DFT results

With DFT-r2SCAN, we obtain for CsO₃ [P2₁/c] a √⟨u²⟩ per Cartesian component for Cs at 298 K of 0.178 Å and a √⟨u²⟩ per Cartesian component for O at 298 K of 0.225 Å.

Calculations on Ni₅O₈ [C2/m] with r²SCAN+U yield a √⟨u²⟩ per Cartesian component for Ni at 298 K of 0.058 Å and a √⟨u²⟩ per Cartesian component for O at 298 K of 0.068 Å.